First-principles data

A S_Mo[0] center in a sheet of MoWS4 (pure-element reservoirs, 36-atom supercell) was studied in PET-MAD-S 1.6 (machine-learned potential), where its E_form equals 5.93 eV. Within r²SCAN, a (001) film of Mn2Fe3 (about 13 Å thick ({310} on the underlying cubic axes), with Co for the outermost Mn) is found to have a work function Φ of 4.21 eV. Within HSE06@PBE, GaAlSbAs (I212121) is found to have a calculated band gap of 1.18 eV. a Bi2Na2S3Te(010) slab (No. 8) (film thickness 4.2 Å) was studied in GGA-PBE, where its calculated band gap equals 2.07 eV. TiTaN2 (P-3m1) was studied in r²SCAN+SOC (remark: doubtful: it includes the strain energy of another functional's geometry), where its E_f equals -1.35 eV/atom. WTaS2Se2 (No. 187) was studied in PBE+D3(BJ), where its lattice parameter along the a axis equals 3.281 Å and its c-axis length equals 12.40 Å. Within GGA-PBEsol, In3Sc4YN8 (No. 6) is found to have a lattice parameter along the a axis of 5.630 Å, a cell parameter along the b axis of 3.257 Å, a c-axis length of 10.72 Å, a crystal density of 6.209 g/cm3, a mean nearest-neighbour (NN) spacing of 2.258 Å and a β angle of the conventional unit cell of 99.45 deg. Within GGA-PBEsol, a PdCoGe2(100) slab (No. 31) (film thickness 6.8 Å) is found to have a mean nearest-neighbour (NN) spacing of 2.329 Å, a separation of the film's two opposite outermost atomic planes of 5.215 Å and a shortest interatomic distance d_min of 2.267 Å.